{"compound": "Ba3Ge4", "space_group": "Immm", "system": "(010) surface, 7.5 Å film", "method": "GGA-PBEsol", "density of states N(E) averaged over approximately EF ± 0.2 eV [states/eV per atom]": 0.692}
{"compound": "Rh4PtGa5", "space_group": "P4/mmm", "system": "(101) surface, 8.6 Å film", "method": "r2SCAN meta-GGA", "density of states N(E) averaged over approximately EF ± 0.2 eV [states/eV per atom]": 0.390}
{"compound": "ScSbSe (110) surface", "space_group": "P4/nmm", "system": "10.7 Å thick layer", "method": "HSE06 hybrid DFT", "density of states N(E) averaged over approximately EF ± 0.2 eV [states/eV per atom]": 0.352}
{"compound": "chromium monogermanide", "system": "thin film exposing the (10-10) face, t ≈ 12 Å, outermost Ge atoms replaced with Ga", "method": "r2SCAN meta-GGA", "density of states N(E) averaged over approximately EF ± 0.2 eV [states/eV per atom]": 0.676}
{"compound": "NbTa2HfN4 (11-20) surface", "space_group": "P3m1", "system": "7.5 Å thick layer", "method": "r2SCAN meta-GGA", "density of states N(E) averaged over approximately EF ± 0.2 eV [states/eV per atom]": 0.529}
{"compound": "ordered InP0.5Sb0.5 (010) surface", "space_group": "P2_1/m", "system": "8.3 Å thick layer", "method": "WC", "remark": "doubtful", "density of states N(E) averaged over approximately EF ± 0.2 eV [states/eV per atom]": 0.423}
{"compound": "SnIn2Rh2", "space_group": "P-3m1", "method": "r2SCAN meta-GGA", "density of states N(E) averaged over approximately EF ± 0.2 eV [states/eV per atom]": 0.411}
{"compound": "LaNi9In2", "space_group": "P4/mbm", "system": "(100) surface, 4.1 Å film", "method": "optPBE-vdW", "density of states N(E) averaged over approximately EF ± 0.2 eV [states/eV per atom]": 1.189, "near-EF spin polarization [%]": -43.13, "maximum local spin moment [Bohr magnetons]": 0.437}